Relaxed structures from a DFT study of these cases:
- an N vacancy with added 2 H near the interface of SiO2 on the polar faces of Al0.25Ga0.75N
- an N vacancy near the interface of SiO2 on the polar faces of Al0.25Ga0.75N

They can include metastable forms and reference structures, such as a clean host or a free molecule. Learned potentials proposed many of the starting structures, and made any amorphous part.

A periodic cell (Al20Ga59H8N74O73Si33, charge -4, net moment 1 μB), relaxed in r2SCAN:
267
Lattice="11.4786 0 0 -0.4415 11.4701 0 0.8757 -0.6175 24.9292" pbc="T T T"
N 2.291 8.805 0.383
N 8.488 7.133 0.461
N 4.625 11.022 0.523
N 9.407 4.112 0.62
N 0.164 6.4 0.641
N 5.416 7.89 0.629
N 6.245 4.843 0.692
N 3.305 5.664 0.652
N 1.874 0.379 0.811
N 7.233 1.862 0.817
N 1.036 3.346 0.8
N 10.75 9.524 0.798
N 7.785 10.3 0.801
N 10.379 1.094 0.886
N 4.135 2.642 0.898
Ga 8.036 5.358 1.232
Ga 1.927 6.984 1.228
Ga 10.299 7.667 1.208
Ga 4.088 9.26 1.183
Al 1.05 10.025 1.247
Ga 6.785 0.048 1.328
Ga 3.744 0.796 1.285
Ga 11.158 4.656 1.305
Al 5.024 6.125 1.332
Ga 7.218 8.481 1.284
Al 0.597 1.614 1.437
Ga 9.015 2.354 1.384
Ga 2.793 3.924 1.389
Al 9.488 10.815 1.411
Ga 5.91 3.118 1.465
N 1.107 9.932 3.145
N 3.733 0.801 3.237
N 11.18 4.635 3.239
N 8.043 5.389 3.202
N 5.018 6.153 3.222
N 1.985 6.945 3.198
N 10.29 7.665 3.171
N 7.173 8.438 3.213
N 4.116 9.168 3.167
N 6.78 0.042 3.26
N 0.637 1.593 3.287
N 8.982 2.354 3.314
N 2.821 3.94 3.311
N 9.453 10.746 3.269
N 5.915 3.149 3.366
Al 5.439 7.925 3.816
Al 2.385 8.695 3.826
Ga 10.789 9.448 3.843
Ga 1.964 0.271 3.862
Ga 10.334 1.07 3.917
Ga 4.131 2.593 3.935
Ga 1.046 3.386 3.929
Ga 9.408 4.157 3.911
Al 6.332 4.912 3.897
Al 3.272 5.686 3.881
Ga 0.179 6.423 3.859
Ga 8.53 7.165 3.861
Ga 7.668 10.231 3.898
Ga 4.579 10.966 3.892
Ga 7.215 1.822 3.956
N 5.453 7.939 5.696
N 2.404 8.654 5.717
N 1.96 0.271 5.786
N 10.334 1.051 5.835
N 1.017 3.385 5.846
N 9.47 4.153 5.845
N 6.353 4.89 5.778
N 3.247 5.677 5.771
N 0.209 6.378 5.82
N 8.552 7.173 5.801
N 10.781 9.448 5.777
N 7.637 10.261 5.838
N 4.608 10.929 5.83
N 7.202 1.772 5.877
N 4.13 2.572 5.856
Ga 8.993 2.337 6.446
Al 1.954 6.915 6.406
Ga 10.329 7.672 6.442
Ga 7.204 8.445 6.439
Al 4.148 9.153 6.367
Ga 1.084 9.951 6.419
Ga 9.446 10.72 6.449
Al 6.754 0.019 6.484
Ga 3.724 0.755 6.513
Ga 0.644 1.558 6.454
Ga 5.902 3.112 6.504
Ga 2.807 3.877 6.473
Al 11.209 4.629 6.459
Ga 8.101 5.396 6.504
Ga 5.029 6.167 6.461
N 4.181 9.003 8.191
N 9.001 2.339 8.348
N 11.214 4.594 8.338
N 1.951 6.871 8.296
N 1.103 9.986 8.344
N 6.747 0.044 8.355
N 3.694 0.782 8.429
N 0.676 1.516 8.366
N 5.879 3.142 8.442
N 2.842 3.822 8.399
N 8.068 5.378 8.45
N 5.094 6.118 8.418
N 10.313 7.687 8.376
N 7.192 8.42 8.377
N 9.459 10.708 8.383
Ga 10.349 1.069 8.943
Ga 0.165 6.391 8.95
Ga 2.425 8.682 8.918
Ga 7.231 1.829 9.021
Al 4.131 2.542 9.036
Ga 9.448 4.105 9.04
Ga 3.306 5.603 9.027
Al 5.481 7.89 9.004
Ga 10.84 9.459 9.043
Ga 7.628 10.24 8.97
Al 1.969 0.262 9.061
Ga 1.065 3.3 9.063
Al 6.349 4.871 9.119
Ga 8.546 7.189 9.086
Ga 4.53 10.832 9.188
N 10.291 1.115 10.845
N 4.126 2.689 10.845
N 1.774 0.232 10.861
N 7.363 1.982 10.938
N 0.223 6.445 10.873
N 5.51 7.921 10.914
N 2.44 8.656 10.882
N 7.668 10.306 10.898
N 1.014 3.234 11.013
N 9.494 4.1 10.962
N 3.248 5.687 11.002
N 8.575 7.223 11.022
N 10.836 9.474 11.012
N 6.38 4.926 11.064
Al 1.944 6.942 11.219
Al 4.215 9.299 11.233
Ga 9.487 10.778 11.273
H 5.291 0.33 11.511
Ga 5.868 3.087 11.526
Ga 11.271 4.638 11.541
Ga 6.867 0.234 11.604
Al 0.563 1.408 11.573
Al 9.076 2.359 11.594
Ga 2.807 3.82 11.654
Ga 8.198 5.402 11.655
Ga 5.029 6.2 11.737
Ga 10.362 7.706 11.709
Ga 7.246 8.539 11.656
Ga 1.214 10.02 11.69
Ga 3.712 1.045 12.237
H 4.515 9.801 12.684
O 11.611 0.783 13.178
O 5.391 2.359 13.155
H 2.743 3.886 13.186
H 10.518 7.78 13.226
O 9.343 2.082 13.295
O 11.405 5.133 13.294
O 7.16 0.114 13.359
O 8.707 5.33 13.408
O 7.559 8.989 13.422
O 1.724 9.632 13.443
O 5.005 6.185 13.603
Si 10.275 1.011 14.072
Si 7.487 10.435 14.144
Si 10.101 5.311 14.202
O 9.035 11.045 14.332
Si 5.33 2.501 14.729
O 3.403 7.937 14.677
Si 2.72 9.415 14.671
O 3.923 10.5 14.842
Si 4.183 6.55 14.937
O 6.454 3.658 14.96
O 3.833 2.927 15.213
O 3.006 5.441 15.236
O 10.141 6.636 15.203
O 10.162 4.117 15.302
O 10.758 1.582 15.531
O 6.579 10.33 15.519
O 5.686 1.183 15.605
O 1.209 3.425 15.724
Si 2.746 3.95 15.809
Si 5.133 11.041 15.758
Si 11.129 3.074 16.03
O 7.812 5.729 16.02
O 1.906 9.492 16.084
Si 7.199 4.225 16.235
Si 9.019 6.802 16.327
O 5.09 6.651 16.354
O 8.652 8.39 16.525
O 10.895 9.818 16.72
O 8.203 3.112 16.831
Si 0.9 9.465 17.297
O 4.701 10.681 17.292
O 3.029 4.005 17.392
O 6.034 4.397 17.362
Si 9.432 9.55 17.354
O 10.698 3.155 17.628
O 8.531 10.881 17.607
Si 5.613 5.915 17.725
O 9.522 6.361 17.814
O 0.906 7.997 18.035
Si 9.149 3.077 18.14
O 1.346 10.601 18.393
O 6.944 6.46 18.555
Si 5.281 -0.336 18.819
Si 3.158 4.756 18.783
O 4.402 5.806 18.797
Si 8.403 0.165 18.946
O 8.899 1.7 18.945
O 9.81 9.074 18.871
Si 8.452 5.924 18.953
O 6.816 0.08 19.076
O 4.398 1.012 19.059
O 8.654 4.31 19.1
O 1.833 5.643 19.064
Si 1.338 7.153 19.352
O 3.391 3.538 19.819
O 4.388 9.867 19.759
Si 1.62 -0.262 19.888
O 2.05 1.294 20.04
O 2.558 7.959 20.029
Si 3.55 1.953 20.079
Si 9.878 9.96 20.229
O 11.562 -0.478 20.326
O 8.879 6.614 20.343
O 8.56 10.883 20.263
O 11.561 6.947 20.366
Si 3.251 9.236 20.734
O 2.132 10.399 20.915
Si 10.166 7.214 21.112
O 9.998 8.809 21.34
O 4.361 1.922 21.471
O 5.801 -0.274 22.028
O 3.663 8.722 22.225
Si 5.248 1.133 22.549
O 10.123 6.489 22.582
O 1.597 7.27 23.148
O 6.161 8.597 23.081
O 5.369 4.167 23.153
O 11.478 4.254 23.203
O 6.446 1.904 23.325
O 10.223 1.885 23.3
O 8.785 4.056 23.301
O 2.766 4.664 23.267
O 7.404 6.221 23.348
O 1.546 0.843 23.425
O 4.68 6.577 23.469
O 8.714 8.305 23.55
Si 2.704 8.361 23.517
Ga 6.011 10.334 23.482
O 7.762 10.869 23.492
Ga 1.201 5.538 23.632
O 1.96 9.825 23.635
O 10.332 10.325 23.573
O 4.115 0.609 23.658
Si 10.216 3.427 23.738
Ga 7.026 3.685 23.695
Si 8.948 6.721 23.679
Si 4.214 5.037 23.789
Si 6.149 7.206 23.789
Ga 11.286 0.564 23.853
Si 2.704 -0.094 23.988
Si 8.862 9.835 23.972
H 8.073 1.214 24.721
H 1.941 2.711 24.705
H 11.57 8.999 24.708
H 5.107 2.067 24.816

A periodic cell (Al20Ga59H8N74O73Si33, charge -2, net moment 1 μB), relaxed in r2SCAN:
267
Lattice="11.4786 0 0 -0.4415 11.4701 0 0.8757 -0.6175 24.9292" pbc="T T T"
N 2.308 8.807 0.416
N 8.492 7.141 0.484
N 4.627 11.033 0.544
N 9.413 4.123 0.641
N 6.249 4.858 0.708
N 3.305 5.681 0.674
N 0.167 6.412 0.658
N 5.423 7.902 0.65
N 1.886 0.39 0.831
N 7.235 1.873 0.828
N 1.043 3.36 0.807
N 10.755 9.526 0.809
N 7.787 10.306 0.824
N 10.385 1.103 0.894
N 4.141 2.659 0.907
Ga 8.039 5.364 1.237
Ga 1.929 6.993 1.236
Ga 10.303 7.675 1.213
Ga 4.101 9.27 1.192
Al 1.055 10.036 1.244
Ga 6.792 0.059 1.328
Ga 3.75 0.814 1.284
Ga 11.166 4.666 1.308
Al 5.028 6.137 1.343
Ga 7.223 8.49 1.288
Al 0.603 1.626 1.434
Ga 9.023 2.36 1.381
Ga 2.797 3.937 1.392
Al 9.496 10.824 1.409
Ga 5.916 3.133 1.467
N 3.743 0.813 3.243
N 11.189 4.649 3.243
N 8.053 5.402 3.208
N 5.024 6.17 3.235
N 1.991 6.965 3.207
N 10.298 7.677 3.178
N 7.181 8.445 3.221
N 4.125 9.184 3.177
N 1.117 9.943 3.152
N 6.788 0.051 3.265
N 0.644 1.607 3.288
N 8.991 2.366 3.314
N 2.827 3.953 3.316
N 9.466 10.757 3.272
N 5.923 3.162 3.37
Al 5.446 7.94 3.827
Al 2.396 8.713 3.839
Ga 10.802 9.46 3.84
Ga 1.968 0.284 3.855
Ga 10.344 1.084 3.909
Ga 7.225 1.835 3.947
Ga 4.137 2.609 3.928
Ga 1.053 3.397 3.926
Ga 9.416 4.168 3.906
Al 6.339 4.926 3.896
Al 3.279 5.7 3.882
Ga 0.187 6.436 3.858
Ga 8.539 7.176 3.864
Ga 7.682 10.24 3.888
Ga 4.587 10.981 3.894
N 5.454 7.962 5.717
N 2.426 8.675 5.74
N 1.966 0.285 5.783
N 10.344 1.067 5.828
N 1.024 3.401 5.843
N 9.477 4.17 5.839
N 6.359 4.909 5.778
N 3.254 5.696 5.773
N 0.221 6.397 5.818
N 8.562 7.188 5.801
N 10.802 9.46 5.774
N 7.654 10.268 5.827
N 4.621 10.949 5.839
N 7.213 1.789 5.869
N 4.135 2.592 5.852
Ga 0.65 1.575 6.448
Ga 9.005 2.355 6.435
Al 1.964 6.933 6.412
Ga 10.34 7.687 6.441
Ga 7.218 8.457 6.44
Al 4.163 9.18 6.388
Ga 1.096 9.968 6.429
Ga 9.465 10.733 6.431
Al 6.784 0.034 6.46
Ga 3.723 0.781 6.485
Ga 5.912 3.129 6.49
Ga 2.81 3.898 6.466
Al 11.217 4.646 6.452
Ga 8.109 5.41 6.501
Ga 5.036 6.178 6.462
N 6.78 0.047 8.337
N 9.006 2.351 8.337
N 11.223 4.614 8.329
N 1.973 6.903 8.304
N 4.212 9.084 8.256
N 3.699 0.803 8.417
N 0.685 1.531 8.361
N 5.885 3.157 8.427
N 2.845 3.844 8.39
N 8.073 5.39 8.443
N 5.098 6.144 8.421
N 10.328 7.701 8.373
N 7.207 8.43 8.378
N 1.122 10.006 8.361
N 9.485 10.718 8.358
Ga 10.352 1.079 8.928
Ga 7.239 1.851 9.008
Al 4.138 2.576 9.01
Ga 9.456 4.12 9.03
Ga 3.311 5.618 9.035
Ga 0.178 6.407 8.952
Al 5.505 7.9 9.021
Ga 2.432 8.701 8.953
Ga 10.85 9.469 9.045
Ga 7.68 10.238 8.963
Ga 4.563 10.912 9.029
Al 1.966 0.285 9.069
Ga 1.066 3.319 9.057
Al 6.355 4.883 9.116
Ga 8.563 7.192 9.084
H 5.532 -0.233 10.813
N 10.284 1.122 10.822
N 4.12 2.644 10.821
N 1.796 0.273 10.888
N 7.338 1.962 10.93
N 9.488 4.098 10.945
N 0.226 6.449 10.871
N 5.515 7.935 10.921
N 2.449 8.651 10.915
N 7.759 10.271 10.884
N 1.008 3.245 11.002
N 3.252 5.672 11.01
N 8.589 7.214 11.015
N 10.873 9.478 11.011
N 6.374 4.912 11.06
Al 1.942 6.923 11.249
Ga 9.544 10.787 11.31
Al 4.189 9.189 11.392
Ga 6.956 0.183 11.537
Ga 5.848 3.072 11.549
Ga 11.261 4.642 11.543
Al 0.535 1.436 11.559
Al 9.063 2.365 11.574
Ga 2.81 3.792 11.652
Ga 8.198 5.396 11.654
Ga 10.373 7.706 11.718
Ga 7.278 8.525 11.659
Ga 1.208 10.036 11.718
Ga 5.035 6.176 11.753
Ga 3.777 0.855 11.985
H 4.601 9.807 12.75
O 11.572 0.763 13.143
O 5.337 2.323 13.142
H 2.741 3.813 13.18
H 10.515 7.806 13.234
O 7.032 0.048 13.3
O 9.309 2.079 13.267
O 11.394 5.151 13.284
O 8.7 5.326 13.396
O 7.519 8.962 13.422
O 1.722 9.649 13.453
O 4.994 6.186 13.6
Si 10.238 1.009 14.049
Si 7.423 10.419 14.118
Si 10.089 5.306 14.204
O 8.971 11.048 14.239
O 3.38 7.927 14.648
Si 5.3 2.49 14.72
Si 2.698 9.405 14.701
O 6.429 3.647 14.932
Si 4.163 6.54 14.939
O 3.892 10.499 14.852
O 3.801 2.909 15.203
O 2.99 5.423 15.212
O 10.124 6.625 15.202
O 10.146 4.09 15.271
O 10.73 1.561 15.501
O 6.551 10.338 15.506
O 5.666 1.179 15.599
O 1.187 3.402 15.701
Si 2.72 3.938 15.807
Si 5.102 11.042 15.771
Si 11.108 3.053 16.016
O 7.795 5.716 16.003
O 1.885 9.463 16.104
Si 7.172 4.214 16.215
O 5.064 6.649 16.35
Si 8.997 6.787 16.328
O 8.635 8.376 16.526
O 10.879 9.8 16.733
O 8.178 3.102 16.811
O 6.001 4.387 17.333
Si 0.879 9.449 17.323
O 4.68 10.677 17.3
O 2.989 4.005 17.389
Si 9.414 9.528 17.366
O 10.672 3.134 17.606
O 8.51 10.858 17.608
Si 5.592 5.902 17.72
O 9.502 6.344 17.813
Si 9.123 3.061 18.124
O 0.895 7.985 18.062
O 1.329 10.588 18.415
O 6.926 6.438 18.55
Si 5.265 -0.346 18.831
Si 3.135 4.745 18.785
O 4.381 5.792 18.79
Si 8.386 0.152 18.945
O 8.879 1.685 18.93
O 9.794 9.056 18.885
Si 8.433 5.902 18.952
O 6.799 0.067 19.082
O 4.381 0.999 19.08
O 8.632 4.289 19.09
O 1.815 5.629 19.09
Si 1.328 7.141 19.377
O 3.373 3.524 19.817
O 4.376 9.858 19.775
Si 1.605 -0.278 19.911
O 2.035 1.278 20.072
Si 3.532 1.944 20.091
O 2.552 7.938 20.063
Si 9.856 9.947 20.24
O 8.867 6.581 20.349
O 8.545 10.879 20.267
O 11.549 -0.504 20.358
O 11.552 6.949 20.397
Si 3.241 9.226 20.746
O 2.118 10.382 20.942
Si 10.143 7.204 21.116
O 9.947 8.796 21.357
O 4.348 1.93 21.489
O 5.812 -0.255 22.039
O 3.668 8.73 22.248
Si 5.249 1.149 22.555
O 10.114 6.489 22.6
O 6.156 8.613 23.116
O 5.371 4.182 23.18
O 11.484 4.257 23.231
O 1.604 7.276 23.188
O 6.443 1.92 23.346
O 10.216 1.889 23.333
O 8.791 4.074 23.336
O 2.765 4.667 23.298
O 1.553 0.845 23.45
O 7.398 6.223 23.375
O 4.676 6.594 23.497
Si 2.719 8.362 23.534
Ga 6.016 10.353 23.485
O 7.765 10.882 23.53
Ga 1.202 5.545 23.637
O 8.7 8.303 23.589
O 10.336 10.319 23.604
O 4.13 0.605 23.679
Ga 7.029 3.698 23.698
Si 8.945 6.721 23.693
O 1.97 9.82 23.685
Si 10.22 3.434 23.756
Si 4.214 5.051 23.805
Si 6.15 7.216 23.806
Ga 11.289 0.564 23.85
Si 2.716 -0.09 24.001
Si 8.862 9.836 23.989
H 8.075 1.224 24.733
H 1.947 2.728 24.711
H 11.576 8.999 24.719
H 5.119 2.081 24.824

A periodic cell (Al20Ga59H8N74O73Si33, charge -1), relaxed in r2SCAN:
267
Lattice="11.4786 0 0 -0.4415 11.4701 0 0.8757 -0.6175 24.9292" pbc="T T T"
N 2.272 8.861 0.415
N 8.462 7.205 0.502
N 9.37 4.182 0.647
N 4.596 11.078 0.554
N 6.213 4.918 0.709
N 3.267 5.74 0.685
N 0.127 6.468 0.666
N 5.397 7.952 0.656
N 1.847 0.435 0.833
N 7.192 1.928 0.829
N 1.003 3.418 0.809
N 10.728 9.583 0.81
N 7.756 10.345 0.812
N 10.347 1.157 0.893
N 4.099 2.721 0.913
Ga 7.998 5.425 1.24
Ga 1.889 7.051 1.236
Ga 10.266 7.734 1.217
Ga 4.066 9.316 1.19
Ga 6.763 0.109 1.318
Ga 3.715 0.871 1.274
Ga 11.123 4.722 1.306
Ga 7.184 8.54 1.296
Al 1.023 10.086 1.255
Al 0.566 1.682 1.426
Ga 8.981 2.416 1.367
Ga 2.753 4 1.395
Al 4.989 6.195 1.351
Al 9.46 10.877 1.4
Ga 5.875 3.195 1.464
N 3.693 0.884 3.244
N 11.137 4.72 3.246
N 7.995 5.473 3.217
N 4.971 6.246 3.249
N 1.941 7.039 3.22
N 10.241 7.745 3.185
N 7.12 8.509 3.233
N 4.074 9.251 3.186
N 1.071 10.008 3.165
N 6.741 0.12 3.264
N 0.597 1.678 3.285
N 8.94 2.439 3.303
N 2.774 4.029 3.321
N 9.415 10.822 3.266
N 5.87 3.24 3.37
Ga 1.917 0.356 3.845
Al 5.385 8.013 3.85
Ga 10.749 9.527 3.831
Ga 10.289 1.156 3.884
Ga 7.173 1.915 3.926
Ga 4.084 2.687 3.916
Ga 1.001 3.472 3.921
Ga 9.361 4.242 3.896
Al 6.279 5.003 3.905
Al 3.227 5.774 3.89
Ga 0.134 6.507 3.851
Ga 8.478 7.247 3.869
Al 2.351 8.784 3.853
Ga 7.629 10.3 3.873
Ga 4.536 11.049 3.883
N 1.897 0.367 5.782
N 10.273 1.149 5.806
N 7.151 1.891 5.85
N 4.069 2.688 5.845
N 0.962 3.488 5.844
N 9.41 4.257 5.835
N 6.276 5.003 5.797
N 3.193 5.782 5.789
N 0.155 6.482 5.816
N 8.477 7.269 5.814
N 5.367 8.054 5.759
N 2.375 8.763 5.772
N 10.733 9.534 5.769
N 7.586 10.329 5.814
N 4.561 11.04 5.843
Al 6.744 0.13 6.399
Ga 3.658 0.886 6.443
Ga 0.571 1.664 6.42
Ga 8.944 2.442 6.414
Al 11.149 4.734 6.44
Al 1.895 7.012 6.41
Ga 10.261 7.758 6.423
Al 4.101 9.29 6.434
Ga 1.02 10.049 6.415
Ga 9.39 10.816 6.387
Ga 5.84 3.219 6.489
Ga 2.747 3.989 6.471
Ga 8.033 5.487 6.499
Ga 4.961 6.272 6.507
Ga 7.131 8.531 6.468
N 6.768 0.163 8.263
N 0.594 1.627 8.336
N 8.945 2.442 8.322
N 11.145 4.713 8.321
N 1.898 6.997 8.303
N 9.383 10.809 8.311
N 3.631 0.921 8.386
N 5.803 3.254 8.437
N 2.774 3.946 8.405
N 7.978 5.464 8.445
N 10.22 7.769 8.359
N 7.079 8.504 8.429
N 4.139 9.292 8.365
N 1.012 10.093 8.36
N 5 6.276 8.494
Ga 10.265 1.144 8.916
Ga 2.341 8.786 8.932
Ga 7.607 10.314 8.929
Ga 4.568 11.136 8.891
Al 1.895 0.401 8.976
Ga 7.18 1.957 8.964
Al 4.057 2.682 9.049
Ga 0.987 3.418 9.024
Ga 9.378 4.21 9.01
Ga 0.097 6.504 8.95
Ga 10.687 9.547 8.97
Al 6.263 4.982 9.144
Ga 3.212 5.72 9.085
Ga 8.459 7.253 9.082
Al 5.362 8.037 9.158
H 5.37 -0.14 10.515
N 1.741 0.368 10.795
N 10.191 1.16 10.813
N 7.61 10.309 10.846
N 7.233 1.977 10.898
N 4.035 2.736 10.864
N 9.388 4.151 10.927
N 11.574 6.519 10.87
N 2.237 8.721 10.872
N 0.93 3.325 10.963
N 8.46 7.253 11.018
N 10.643 9.544 10.953
N 6.287 4.978 11.105
N 3.132 5.781 11.071
N 5.272 8.061 11.12
Ga 0.964 10.099 11.222
Ga 6.818 0.207 11.433
Al 1.786 6.996 11.362
Ga 9.352 10.866 11.446
Al 0.471 1.527 11.473
Al 8.97 2.417 11.529
Ga 5.764 3.118 11.55
Ga 11.164 4.695 11.513
Ga 7.13 8.552 11.63
Ga 2.709 3.882 11.666
Ga 8.122 5.437 11.7
Ga 10.234 7.755 11.715
Ga 4.931 6.208 11.849
Al 3.788 9.044 11.938
H 3.991 10.609 12.095
Ga 3.422 1.125 12.441
O 11.597 0.907 13.076
O 5.463 2.255 13.145
O 6.78 -0.161 13.173
O 9.238 2.162 13.23
H 2.659 3.897 13.198
H 10.456 7.897 13.226
O 11.406 5.176 13.25
O 8.725 5.316 13.416
O 2.857 8.575 13.391
O 7.491 8.891 13.388
O 4.967 6.229 13.704
O 8.955 11.068 13.694
Si 10.224 1.082 13.906
Si 7.396 10.385 13.958
Si 10.124 5.245 14.215
Si 5.387 2.389 14.732
Si 3.126 8.986 14.947
O 4.16 10.235 14.923
O 6.503 3.521 15.062
O 3.869 2.773 15.151
O 10.259 3.981 15.226
Si 4.366 6.279 15.204
O 3.08 5.264 15.296
O 10.183 6.523 15.253
O 10.67 1.439 15.423
O 6.812 10.412 15.475
O 5.727 1.069 15.595
O 1.27 3.202 15.648
O 3.81 7.729 15.651
Si 2.788 3.757 15.819
O 1.811 9.351 15.835
Si 5.303 10.949 15.824
Si 11.182 2.901 15.965
O 7.986 5.415 16.157
Si 7.336 3.926 16.359
O 5.415 6.053 16.446
Si 9.096 6.587 16.43
O 8.632 8.152 16.609
O 10.873 9.604 16.703
O 8.387 2.795 16.829
Si 0.929 9.328 17.188
O 3.097 3.77 17.393
Si 9.436 9.317 17.409
O 4.924 10.587 17.353
O 10.854 2.94 17.571
O 6.293 3.976 17.616
O 8.543 10.649 17.675
Si 5.824 5.495 17.919
O 9.684 6.191 17.894
O 1.027 7.917 18.017
Si 9.333 2.822 18.153
O 1.416 10.518 18.208
O 7.115 6.135 18.719
Si 3.195 4.575 18.767
Si 5.4 -0.409 18.893
O 1.915 5.544 18.932
O 4.527 5.504 18.874
O 9.851 8.834 18.906
Si 8.498 -0.016 19.022
O 9.134 1.464 18.992
Si 8.662 5.674 19.046
O 4.466 0.909 19.087
O 8.89 4.063 19.117
O 6.913 0.052 19.187
Si 1.469 7.043 19.32
Si 1.657 -0.416 19.736
O 3.298 3.395 19.844
O 4.489 9.785 19.804
O 2.08 1.123 19.979
O 2.744 7.778 19.991
Si 3.549 1.826 20.075
Si 9.956 9.776 20.224
O 11.153 10.852 20.153
O 8.61 10.651 20.328
O 9.1 6.363 20.435
O 11.746 6.83 20.412
Si 3.313 9.113 20.701
O 2.108 10.19 20.77
Si 10.345 7.084 21.166
O 10.169 8.679 21.37
O 4.326 1.88 21.486
O 5.786 -0.25 22.064
O 3.66 8.702 22.244
Si 5.244 1.162 22.576
O 10.222 6.486 22.704
O 6.167 8.644 23.119
O 5.329 4.188 23.205
O 1.558 7.329 23.203
O 6.439 1.949 23.343
O 8.768 4.113 23.329
O 11.496 4.24 23.253
O 2.736 4.736 23.305
O 10.165 1.92 23.354
O 7.418 6.272 23.381
O 8.185 -0.542 23.54
O 1.535 0.901 23.454
O 4.69 6.618 23.498
Si 2.684 8.408 23.526
O 8.734 8.351 23.535
Ga 6.002 10.375 23.505
Ga 1.159 5.591 23.642
O 1.973 9.884 23.636
O 10.319 10.373 23.586
O 4.121 0.653 23.714
Ga 7.007 3.737 23.694
Si 8.967 6.773 23.7
Ga 11.269 0.614 23.845
Si 10.192 3.469 23.76
Si 4.189 5.094 23.813
Si 6.155 7.248 23.808
Si 2.696 -0.037 24.004
Si 8.848 9.88 23.972
H 8.027 1.281 24.733
H 1.906 2.793 24.712
H 11.552 9.051 24.717
H 5.064 2.153 24.83
